Simulation summary

cubic Ti-Pd-Ni-Ga compound TiPdNiGa (space group F-43m); SevenNet-0 (machine-learned potential); formation enthalpy -0.61 eV atom⁻¹
tetragonal scheelite BiVO4, Cr substituting for vanadium, 1 in 4; r2SCAN0 (remark: doubtful: the cells may differ in a second way, such as a distortion that only some of them made, so their differences needn't come from the stated change); computed maximum bandgap in the neighbourhood of the Fermi energy 3.305 eV; computed occupied-unoccupied gap 3.305 eV
triclinic Sn3Ge3Si8 (space group P1); vdW-DF-cx; DOS near EF (about ±0.4 eV) 0.062 states/eV per atom
rhombohedral titanium sulfide Ti2S3 (space group R-3), Sn substituting for Ti (site 2 of 3), 1 in 12; AM05; DOS near EF (about ±0.4 eV) 0.642 states/eV per atom
monoclinic lanthanum thallium bismuth selenide LaTl2BiSe4 (space group P2/m), neutral Bi on the Tl site (site 1 of 2), 32-atom cell; DFT-HSE06; computed maximum bandgap in the neighbourhood of the Fermi energy 0.601 eV; computed occupied-unoccupied gap 0.000 eV
rhombohedral manganese platinum sulfide Mn3PtS8 (space group R-3m); DFT (LDA) (remark: doubtful: the moment doesn't fit the electron count, so bands are partly filled on this k-mesh); maximum site-projected spin moment 2.993 Bohr magnetons
(100) orthorhombic magnesium antimonide Mg5Sb surface (space group Cmmm), 6.6 Å film; DFT (LDA); DOS near EF (about ±0.2 eV) 0.428 states/eV per atom
(10-11) A-type Y2O3 surface, 16.6 Å film; DFT-r2SCAN; γ_surf 2.07 J/m²; vs experimental value: Y2O3 (cubic, Ia-3): mean surface energy = 1.66 J/m² (surface enthalpy)
orthorhombic Si6C5Ge (space group C222), neutral C interstitial, 72-atom cell; DFT (LDA); computed occupied-unoccupied gap 0.000 eV
Ti2CN (space group P3m1), V substituting for Ti (site 6 of 6), 1 in 24; DFT-HSE06 (remark: doubtful); total spin magnetic moment of the cell 2.392 Bohr magnetons
monoclinic ordered CdGeP1.5As0.5 (space group C2); DSH; computed Eg 1.27 eV
monoclinic indium gold antimonide InAu5Sb2 (space group P21/m); WC (remark: doubtful: it includes the strain energy of another functional's geometry); formation enthalpy 0.07 eV atom⁻¹
Rh2O3(II)-type Fe2O3 (space group Pbcn), (100) surface, 10.3 Å film; rigid-ion Morse (force field); γ_surf 3.47 J/m²; vs experimental value: Fe2O3 (R-3c): mean surface energy = 1.357 J/m²
SrRh2P2 (space group I4/mmm), neutral P-on-Rh antisite, 25-atom cell; r2SCAN-L; DOS near EF (about ±0.4 eV) 0.493 states/eV per atom
Tl2HfCl4I2 (space group C2/m); vdW-DF-C09; highest zone-center phonon frequency of the computed cell 320.5 1/cm
orthorhombic lanthanum nickel oxide La4Ni3O8 (space group Fmmm), Al substituting for Ni (site 1 of 2), 1 in 6; DFT-PBEsol (remark: doubtful); DOS near EF (about ±0.4 eV) 0.158 states/eV per atom; spin polarization near the Fermi level -10.60 %; total spin magnetic moment of the cell 1.095 Bohr magnetons; maximum site-projected spin moment 0.908 Bohr magnetons
(10-10) hexagonal Au-Cu compound AuCu5 surface (space group P-62m), 7.8 Å film; DFT-r2SCAN; avg. NN distance rNN 2.486 angstrom; z_max − z_min of the slab's atomic positions 6.288 angstrom; shortest interatomic distance 2.425 angstrom
VFe2Pt2 (space group C2/m); DFT-PBEsol (remark: doubtful); longitudinal wave speed cL in a polycrystal 4.946 km/s; vt (polycrystal) 2.574 km/s; Debye temperature from elastic wave velocities 363.3 K
(110) tetragonal Sc-Pt-Ni compound Sc5PtNi4 surface (space group P4/mmm), 8.9 Å film; HISS; computed Eg 0.00 eV
AlB5P5As (space group Pm), neutral P vacancy (site 3 of 5), 24-atom cell; DFT (LDA) (remark: doubtful: the cell, or its vacuum, may be too small for this result); computed maximum bandgap in the neighbourhood of the Fermi energy 0.357 eV
moganite (SiO2), H substituting for O (site 1 of 3), 1 in 24; DFT-r2SCAN; unit-cell edge length a 14.01 angstrom; cell parameter along the b axis 4.874 angstrom; lattice constant c 8.763 angstrom; avg. dopant–NN distance (2 neighbors) 1.783 angstrom; change in average atomic volume 1.654 %
orthorhombic Mn-Co-Fe-Ni compound MnCoFe6Ni16 (space group Cmmm); DFT-HSE06; DOS near EF (about ±0.4 eV) 0.309 states/eV per atom; spin polarization near the Fermi level -28.35 %; maximum site-projected spin moment 3.900 Bohr magnetons; excess enthalpy over a mechanical mixture of Fmmm MnFe3Ni8 and Fmmm CoFe3Ni8 2.735 meV per atom
(10-10) hexagonal Pd-Cu compound Pd3Cu surface (space group P63/mmc), 9.3 Å film; DFT-PBEsol (remark: doubtful); DOS near EF (about ±0.2 eV) 1.240 states/eV per atom
monoclinic InTeI (space group C2/m), neutral In on the Te site, 36-atom cell, from the pure elements; rVV10; defect formation enthalpy ΔHf 1.47 eV
tetragonal ordered ScRu2Ga0.5Al0.25In0.25 (space group I4/mmm); PET-MAD-S 1.6 (machine-learned potential); formation enthalpy -0.50 eV atom⁻¹
(001) orthorhombic ordered Mg0.5Zn0.5S surface (space group Pnma), 13.7 Å film; DFT-HSE06; avg. NN distance rNN 2.343 angstrom; z_max − z_min of the slab's atomic positions 12.07 angstrom; shortest interatomic distance 2.300 angstrom
Ti4Nb4Mo7Pb (space group Imma), far pair; DFT-r2SCAN (remark: doubtful); binding energy Eb of the defect pair (negative for attraction) 0.527 eV
(001) tetragonal calcium indium oxide Ca4In2O surface (space group I41/amd), 13.7 Å film; DFT (LDA); DOS near EF (about ±0.2 eV) 0.779 states/eV per atom
monoclinic Mg-Zn-Al compound Mg2Zn3Al2 (space group C2/m); DFT-HSE06 (remark: doubtful: it includes the strain energy of another functional's geometry); formation enthalpy 0.01 eV atom⁻¹
Ca2LaNi (space group P4mm), (110) surface, 10.0 Å film; HSEsol (remark: doubtful: it includes the strain energy of another functional's geometry); γ_surf 0.60 J/m²
MnS6F2 (space group C2/m), sheet, 2 layers; r2SCAN+D3(BJ) (remark: not the ground state); E_vac − E_CBM 4.08 eV
tetragonal chromium titanium niobium nitride Cr2Ti2NbN5 (space group I4mm); DFT-r2SCAN (remark: not the ground state); DOS near EF (about ±0.4 eV) 0.341 states/eV per atom; spin polarization near the Fermi level -2.32 %; maximum site-projected spin moment 2.537 Bohr magnetons